When a substitutional Cu impurity at the Zn site (next to 3 S and 1 Te) in Cd2Zn2S3Te (Pm, No. 6) (1-in-8 replacement) is calculated with PET-MAD-S 1.6 (machine-learned potential), the substitutional energy is 1.4 eV.

When a substitutional Zn impurity at the Al site (3-fold site) in PdAl3 (P21/m, No. 11) (1-in-36 replacement) is calculated with hybrid DFT (HSE06), the mean density of states in a window of roughly ±0.4 eV centred on EF is 0.211 states/eV per atom.

We ran DFT (PBEsol) on Pb substituting for Y in Y2Sc3In3N8 (C2/m) (1 in 4) and found that its substitutional energy is 6.4 eV.

When the (0 1 0) face of BaHOCl (Pnma, No. 62) (4.8 Å thick) is calculated with PET-OMAD-S (machine-learned potential), the surface energy is 0.2 J/m2.

We ran DFT (PBEsol) on a neutral vacant Si site (site 2 of 2) in keatite (SiO2) (supercell of 36 atoms, under silicon-rich conditions) and found that its E_form is 16.4 eV.

When a neutral Sb vacancy (site 2 of 2) in In5AsSb4 (C2/m) (30-atom cell, from the pure elements) is calculated with DFT (r2SCAN) (remark: doubtful: it includes the strain energy of another functional's geometry), the E_form is 0.6 eV.

When the (1 1 0) face of Mg3Sc4Ru (P4/mmm, No. 123) (11.4 Å thick) is calculated with hybrid DFT (HSE06) (remark: doubtful: it includes the strain energy of another functional's geometry), the surface energy is 1.4 J/m2.

When a neutral Zn interstitial in Cd2Zn3S2Se3 (Imm2) (30-atom cell) is calculated with DFT-LDA, the calculated E_LUMO − E_HOMO is 0.000 eV.

We ran DFT (PBEsol) on Pt6Ni5P (Immm, No. 71) and found that its net spin moment is 0.3 Bohr magnetons per atom.

We ran PBE0-1/3 on Sr2TaNO3 (Cmcm) and found that its calculated Eg is 3.3 eV.

We ran MS1 on the (0 1 0) face of TlHfS2Cl (P21/m, No. 11) (12.8 Å thick) and found that its calculated Eg is 1.6 eV.

We ran hybrid DFT (HSE06) on a neutral Bi antisite on the In site (next to 4 Ag, 3 Bi and 8 In) in Ag2In3Bi (Fmm2, No. 42) (36-atom simulation cell) and found that its mean density of states in a window of roughly ±0.4 eV centred on EF is 0.363 states/eV per atom.

We ran DFT (r2SCAN) on the (1 0 0) face of TiPt2Cu (I4/mmm, No. 139) (5.8 Å thick) and found that its surface energy is 2.5 J/m2.

When a substitutional C impurity at the N site (next to 4 Sc and 2 Y) in YSc2N3 (Pmmn, No. 59) (doped with 8.33% carbon) is calculated with DFT-LDA (remark: doubtful), the net μ_spin per cell is 0.000 μB and the largest atomic spin magnetic moment is 0.000 μB.

We ran DFT (r2SCAN) on a substitutional Si impurity at the Bi site in ScBi2AlO6 (P21/c, No. 14) (1-in-8 replacement) (remark: doubtful: differences from other cells or methods may come from unequal k-meshes, smearings or other settings) and found that its largest atomic spin magnetic moment is 0.173 μB.

We ran r²SCAN+D3(BJ) on a substitutional Mo impurity at the In site in YInO3 (P63cm, No. 185) (1-in-6 replacement) and found that its net μ_spin per cell is 1 μB.